DFT results

According to r2SCAN+SOC, cubic Al2Ni6Y3 (Im-3m) (at the r2SCAN equilibrium geometry) has a ballistic conductance per area (across the (001) plane) of 0.273 ×10¹⁵ S/m², a ballistic conductance per area (across the (110) plane) of 0.277 ×10¹⁵ S/m² and a ballistic conductance per area (across the (111) plane) of 0.279 ×10¹⁵ S/m². At the rev-vdW-DF2 level, SiBr2N(CH3)2(a) → SiBrN(CH3)2(a) + Br(a) on the Si-terminated (111) face of TiSi2, Strukturbericht C54 (remark: not checked against measurements) shows a reaction energy (each species adsorbed separately) of 0.17 eV. At the RPBE//r2SCAN+rVV10 level, the etch step (*O)3Ti(OH) + HF(g) + H2O(g) → (*O)3TiF + H2O(g) + H2O(g) (HF replacing OH, with H2O as the proton's relay; Ti in place of the reacting Si atom) on (101)-oriented α-cristobalite SiO2 with 4.9 single surface silanol groups per square nanometer (1.63 nm² surface cell) (remark: r2SCAN+rVV10 missed its lab check on barriers; a barrierless path may exist; a higher saddle may lie on the way; the saddle covers only a later part of the step) shows an activation barrier (from the start of the path) of -0.07 eV, a transition-state energy (relative to the separated reactants) of -0.89 eV and an overall barrier (largest rise from any state to a later one, desorption included) of 0.65 eV. At the LAK on r2SCAN geometries level, a Zn atom (bonded to 3 O at 1.83 to 1.90 Å) in amorphous In-Ga-Zn-O (In:Ga:Zn = 1:3:6) (no defects, quench #3) (remark: such values missed their lab check; a learned potential made the glass) shows a quadrupole coupling C_Q of ⁶⁷Zn of 57.6 MHz. According to r2SCAN+rVV10, H2O2 adsorbed on bare amorphous InGaZnO4 (coverage 0.86 per nm², intact) (remark: one small patch, and a learned potential made the glass; at best metastable, as a reacted form is lower in r2SCAN+rVV10) has a deformation energy of the surface of 0.44 eV, a deformation energy of the adsorbate of 0.08 eV, an interaction energy of the deformed adsorbate and surface of -1.97 eV, a nonlocal dispersion term of the adsorption energy of -0.21 eV, a zero-point energy change on adsorption of 0.07 eV and a highest harmonic wavenumber of the adsorbate of 3088 cm-1. At the r2SCAN meta-GGA level, a free-standing 0.99 nm thick (110) film of CuAl2 (I4/mcm) (9 atomic layers, both faces Al-terminated and cut 1.35 Å above the next Al layer) shows a density of states at the Fermi level of 0.364 states/(eV atom). At the transition-state theory with Eckart tunneling on ωB97M-V//ωB97X-D3(BJ) level, the gas-phase insertion SnCl4 + SiF2 → Sn(SiClF2)Cl3 (remark: this method missed its lab check on rates; may be far slower at low pressure) shows a log10 of the reaction probability per collision (100 °C, high-pressure limit) of -7.2, a log10 of the reaction probability per collision (200 °C, high-pressure limit) of -6.7, a log10 of the reaction probability per collision (300 °C, high-pressure limit) of -6.4 and a log10 of the reaction probability per collision (400 °C, high-pressure limit) of -6.1. At the RPBE//rev-vdW-DF2 level, the reaction cyclo[C(CH2CH3)CH2CH2CHCH]* → EtCpH* + H* on Si-terminated IrSi(011) (axes b < a < c) (EtCpH: 1-ethylcyclopentadiene) (remark: not checked against measurements) shows a reaction energy (each species adsorbed separately) of 0.18 eV. According to r2SCAN+rVV10, the reaction Al-O + H2O → Al-OH + H-O of one molecule with one Al-O bond in amorphous Al2O3 (at one 1.83 Å bond picked for a low transition state and for a low product, with the attacked Al bonded to 5 O, and the leaving O to 3 Al at angles of 118° and 148° to the bond, in the product) (remark: a learned potential made the glass; other bonds change too) has a Bader charge of the attacked Al of 2.52 e, a Bader charge of the leaving O of -1.58 e, a Bader charge of the molecule's O of -1.42 e and a Bader charge of the transferred H of 0.66 e. According to r2SCAN-D4//PBE0-D3(BJ), the gas-phase reaction Co(iPr-amd)2 → Co(iPr-amd) + iPr-amd (iPr-amd: N,N'-diisopropylacetamidinate) (remark: not checked against measurements) has a reaction enthalpy at 298 K of 396.6 kJ/mol. At the r2SCAN+rVV10 level, the reaction 1/2 I2(g) → I(surface) on clean Al(110) surface after uptake of 6.7 I atoms/nm² (0.90 nm² surface cell) (remark: this method missed its lab check) shows a mean reaction energy (from zero up to this coverage) of -1.63 eV and a mean reaction energy (from 4.4 per nm² up to this coverage) of -1.40 eV. According to B2GP-PLYP-D3(BJ)//ωB97X-D3(BJ), the reaction AlH2(SH)(g) + e⁻ → AlH2(g) + SH⁺(g) + 2e⁻ (remark: not checked against measurements) has a thermochemical threshold energy at 0 K of 14.36 eV. According to LAK, interstitial O in a stack of amorphous Al2O3 between W(110) electrodes with 6.2 more O per nm² (8.6 Å from the electrode's outer plane at interface 1, in the amorphous Al2O3, 8.8×10¹³ per cm²) (remark: one site in one model; includes a wider rearrangement of the stack; a lone defect's would differ; only one void was searched; not checked against measurements) has a formation energy at the electrode's Fermi level (against O2 molecules) of -3.91 eV. At the ωB97M-V//r2SCAN+rVV10 level, the reaction MoO2Cl2 → MoO2Cl* + Cl* on (0001)-oriented wurtzite ZnO with a hydroxyl-terminated surface carrying 5.6 bridged OH groups/nm² (1.08 nm² supercell) (remark: not checked against measurements; other bonds change too; the polar slab has an unscreened field) shows a reaction energy (from the separated reactants to the adsorbed products) of -3.52 eV. According to RPBE on r2SCAN geometries, Cu_Nb at the unstable stacking fault along the 1/2[1-11] slip path on (110) in cubic Nb (columbium) (Im-3m) (remark: not checked against measurements) has a segregation energy (on the site nearest the fault plane, negative if bound) of -0.011 eV. According to r2SCAN+SOC, monoclinic Mo2As3 (C2/m) (r2SCAN-relaxed structure, b < c < a) has a mean Fermi velocity of 3.03 ×10⁵ m/s. At the scalar-relativistic r2SCAN level, a single gas-phase pair of neutral Ca and Sn atoms (most stable electronic state found within the spin-unrestricted approach) shows a net number of unpaired spins (1.3 Å apart) of 0.00, a net number of unpaired spins (1.4 Å apart) of 0.00, a net number of unpaired spins (1.5 Å apart) of 0.00, a net number of unpaired spins (1.6 Å apart) of 0.00, a net number of unpaired spins (1.8 Å apart) of 0.00 and a net number of unpaired spins (2 Å apart) of 2. At the optB88-vdW//rev-vdW-DF2 level, adsorbed (CH3)3CN on the (110) surface of molybdenum (surface cell area 1.75 nm²) (remark: not checked against measurements; the surface itself rearranges; a forced packing, past saturation) shows a mean formation energy per adsorbate (4.6 per nm², against CH4(g), NH3(g) and H2(g)) of 1.78 eV and a mean formation energy per adsorbate (5.1 per nm², against CH4(g), NH3(g) and H2(g)) of 2.35 eV. According to r2SCAN meta-GGA, a Zn atom (bonded to 4 O; 2.91 Å from the defect) at interstitial H (charge -1; as a hydroxyl; nearest metals Zn at 2.3 Å, Zn at 2.5 Å, Zn at 2.6 Å, In at 2.9 Å and Zn at 2.9 Å) in amorphous In-Ga-Zn-O (In:Ga:Zn = 1:1:2) (remark: such values missed their lab check; a learned potential made the glass; it may ionize in a larger cell; metals trap two of the electrons, and in HSE06 such forms are almost never as stable as charge +1; includes a lasting rearrangement of the glass) has a quadrupole coupling C_Q of ⁶⁷Zn of 18.8 MHz and a field-gradient asymmetry η of 0.89. According to transition-state theory on rev-vdW-DF2//r2SCAN+rVV10, the reaction N-H* + HfI4 → N-HfI3* + HI at a full inhibitor layer of butanal (bound by butanal → C4H8O*; 0.9 per nm²) on NH2/NH-terminated amorphous Si3N4 (4.3 NH2/nm², 4.3 NH/nm²) (at a gas pressure of 10 Pa, in a 1.16 nm² simulation cell) (remark: not checked against measurements; its edge-sharing tetrahedra may be unusually reactive; one patch of a glass that a learned potential made; other bonds change too; the slab has a lower form; with estimated vibrations) has a log10 of the net rate per site in s⁻¹, ignoring competing reactions (150 °C) of 4.0, a log10 of the net rate per site in s⁻¹, ignoring competing reactions (250 °C) of 3.9 and a log10 of the net rate per site in s⁻¹, ignoring competing reactions (350 °C) of 3.9. At the r2SCAN meta-GGA level, an O atom (of a hydroxyl; neighbours Ga at 1.88 Å (which has 4 O), Zn at 1.97 Å (4 O), Zn at 2.39 Å (5 O); H at 0.981 Å; 0.98 Å from the defect) at interstitial H (charge +1; as a hydroxyl; nearest metals Ga at 2.3 Å, Zn at 2.4 Å, Zn at 2.7 Å, Zn at 2.7 Å and Ga at 3.2 Å) in amorphous In-Ga-Zn-O (In:Ga:Zn = 1:3:2) (remark: such values missed their lab check; a learned potential made the glass; the sign means little, as η is near 1) shows a quadrupole coupling C_Q of ¹⁷O of 5.46 MHz and a field-gradient asymmetry η of 0.98. At the r2SCAN+rVV10 level, a vacuum-separated ZrO2 (111) slab containing 5 cation planes and constructed from the non-centrosymmetric orthorhombic structure (space group Pca2_1) (polar axis along c, 1×2 cell, OH⁻ added to the positive face and H⁺ to the negative face, 3 of each per 92 Å² cell) (remark: not checked against measurements) shows an effective coordination number in cation layer 1 (counted from the polarization's positive face) of 5.8, an effective coordination number in cation layer 2 (counted from the polarization's positive face) of 6.9, an effective coordination number in cation layer 3 (counted from the polarization's positive face) of 6.7, an effective coordination number in cation layer 4 (counted from the polarization's positive face) of 6.7 and an effective coordination number in cation layer 5 (counted from the polarization's positive face) of 5.9. At the PBE0-D3(BJ)//ωB97X-D3(BJ) level, the gas-phase dissociation RuMe(CO) → RuMe + CO (remark: not checked against measurements) shows a bond dissociation energy at 0 K of 2.17 eV. At the rev-vdW-DF2 level, C2H5(ads) → C2H4(ads) + H(ads) on Al-terminated γ-TiAl(110) shows a C-H distance in the transition state (breaking bond) of 1.50 Å, a magnitude of the transition state's imaginary frequency (rigid slab) of 918 cm-1, a net Bader charge on the adsorbate in the transition state of -0.89 e and a zero-point correction to the forward barrier of -0.15 eV.